Computed values

crystal  space group  case  theory  remark  result
elementary step *CH3OH → *CH2OH + *H on Ir(211) in the presence of 1.6 adsorbed MeCp per nm²  -  1.82 nm² cell  harmonic transition-state theory on rev-vdW-DF2  this method missed its lab check on clean surfaces' barriers; any barrier to entering the layer is left out  log10 of the probability of reaction per impinging gas molecule at 300 °C, provided the layer does not block it -1.7
amorphous InGaZnO4 with 6.9 OH per nm²  -  Pt atom (bonded to 4 C, and to 2 O of the surface) of intact adsorbed Pt(MeCp)Me3, coverage 0.86 per nm²  HSE06 ΔSCF on r2SCAN+rVV10 geometries  not checked against measurements; one small patch, and a learned potential made the glass; the surface is metastable, as it has a lower form; partly dissociated, with a bond stretched by over 18%; a bond of the surface opens; less sure for a transition metal in a compound  core-level Pt 4f7/2 binding-energy shift (relative to Pt bonded to 8 C in gaseous Pt(MeCp)Me3) -0.60 eV
gas-phase dissociative ionization e⁻ + Ti(iPr)Cl3 → TiCl3 + iPr⁺ + 2 e⁻  -  -  CCSD(T)//ωB97X-D3(BJ)  not checked against measurements; some of this molecule's thresholds have a large triples correction  0 K thermochemical threshold energy 9.68 eV
wurtzite GaN  No. 186  In incorporated on the Ga sublattice paired with Li incorporated on the Ga sublattice, charge -1, spin 1/2, about Cs symmetry, nucleus: Ga with 4 N at 1.88 to 1.97 Å, 3.85 Å from the atom with the most spin, mean of 2 alike  DD-PBE0 on HSE06 geometries  the isotropic part lacks core polarization  isotropic hyperfine parameter a(⁶⁹Ga) -10.3 MHz; anisotropic part (A∥ − a_iso)/2 of the ⁶⁹Ga hyperfine interaction 0.32 MHz